Calculated properties

crystal & case & functional & remark & initial-state contribution to the O 1s binding energy shift from the average over O atoms in the defect-free film [eV] & change in the atom's initial-state O 1s binding energy on introducing the defect [eV] \\
\hline
am-InGaZnO$_4$ & O atom (bonded to 2 In and 1 Ga; 2.67 Å from the defect) at an O vacancy holding one H (charge +1; as H on metal; the missing O was bonded to 1 In, 2 Ga and 1 Zn; nearest metals Ga at 1.8 Å, Zn at 2.1 Å, In at 2.3 Å, Ga at 2.3 Å and Ga at 3.4 Å) & r2SCAN & not checked against measurements; a learned potential made the glass; without the cell's charged background, about 0.2 eV higher per unit of positive charge; with the core hole its sign may differ & -0.22 & -0.07 \\